{"formula": "bare Ru(0001) versus methylated amorphous SiO2 (a model of SiOCH), with 2.8 Si-CH3 and 1.4 OH per nm²", "case": "initial uptake of tricarbonyl(1,3-cyclohexadiene)ruthenium after the inhibitor acetic acid (100 Pa; a full layer wherever it stays), precursor at 10 Pa", "xc": "transition-state theory on r²SCAN+rVV10 (no better than guessing on published processes)", "remark": "this method missed its lab check on sticking probabilities; first steps on ideal surfaces, not a film's selectivity; one patch of a glass that a learned potential made; the slab may have a lower form; this approach missed its lab check on selectivity; uptake on Ru(0001) is rough; uptake on SiOCH may be too high", "log10 of the uptake rate on Ru(0001) over that on SiOCH (150 °C)": -14.2, "log10 of the uptake rate on Ru(0001) over that on SiOCH (250 °C)": -12.1, "log10 of the uptake rate on Ru(0001) over that on SiOCH (350 °C)": -10.7}